Computed values

Crystal  Case  Theory  Remark  Result
in-plane Ru diffusion at the Cu(111)/TiN(111) coincidence interface (Ti-terminated TiN)  coincidence-site match of 4:3 surface cells, θ = 30°, TiN strain -2.4%, -2.4%  DFT (PBEsol)  the same calculation in r2SCAN missed its lab check; an idealized interface; may depend on the cell's width  energy of the segregated solute minus that at its most stable site in bulk Cu -0.92 eV
single N atom adsorbed on Ru(101̄0)  -  RPBE  not checked against measurements; the program warned about an electronic state; the slab's magnetism may be an artefact  adsorption energy relative to the free atom (negative = bound) -5.453 eV
Pca2_1 HfO₂:Sr with 3.12% Sr on the cation sublattice and 1.56% compensating plus 1.56% uncompensated V_O on the O sublattice  zero external stress, single Hf₃₁SrO₆₂ SQS cell, concerted ferroelectric switching by O migration across the cation layers via Pbcm  r2SCAN+rVV10  this method missed its lab check; real films switch at far lower fields  E_c,int from the path's maximum slope, forward direction 17.7 MV/cm; E_c (intrinsic, max. path slope, backward) 18.0 MV/cm
hydroxylated (0001) surface of hexagonal La₂O₃ with 10.0 OH groups per nm²  surface O atom (bonded to 3 La, and to Al of the adsorbate; 0.8 Å below the adsorbate-free surface's top heavy atom) beside the adsorbed product of the step O-AlEt2* + H2O → O-AlEt(OH)* + C2H6 (earlier: AlEt3 monomer binds at O-H and loses Et as C2H6), at a coverage of 0.83/nm²  HSE06 ΔSCF on r2SCAN+rVV10 geometries  its lab check passed, but had no case like this; one of several forms of this termination; the surface is metastable, as it has a lower form; the product may have lower forms; a little less sure, as it converged slowly  O 1s binding energy (referenced to the vacuum level of the adsorbate-free surface, calibrated to one measured line) 532.83 eV
the Si adatom on Si/W-terminated C11b WSi2(110)  ideal cut  DFT (r2SCAN)  not checked against measurements; this ideal face wouldn't be stable in equilibrium  Vineyard prefactor for hopping across [1̄10] 15 THz; abs(ν‡), imaginary mode at the transition state, across [1̄10] 3.9 THz
reactant complex of the gas-phase oxidative addition Ir(hfac)(CO) + SiH2Cl2 → IrH(SiHCl2)(hfac)(CO)  singlet; hfac: hexafluoroacetylacetonate  PW6B95-D3(BJ)//ωB97X-D3(BJ)  not checked against measurements  ΔH_298 with respect to the isolated reactants -128.6 kJ/mol
Ti at the coincidence interface of Ir(111) with Ti(0001)  one impurity atom per 1.02 nm², near-coincidence match of 16:13 surface cells, in-plane rotation 13.9°, misfit accommodated by straining the titanium 2.7% and 2.7%  DFT (r2SCAN)  not checked against measurements; an idealized interface, with no sites tried inside the Ti; the interface's composition is only metastable; the conductor would break within itself first  solute segregation energy from a bulk Ir substitutional site to the Ti fracture surface (negative = favourable) 3.74 eV
amorphous indium-gallium oxide (1:1 In:Ga)  Ga atom (with a share of the trapped electrons; neighbours O at 1.89, 1.91, 2.06 and 2.08 Å; nearest metal In at 2.75 Å; 1.75 Å from the defect) at an O vacancy (charge 0; the missing O was bonded to 1 In and 2 Ga; nearest metals In at 1.5 Å, Ga at 1.8 Å, Ga at 2.5 Å, Ga at 3.0 Å and Ga at 3.6 Å)  DFT (r2SCAN)  such values missed their lab check; a learned potential made the glass; the sign means little, as η is near 1  ⁷¹Ga QCC (C_Q) 20.3 MHz; EFG tensor asymmetry 1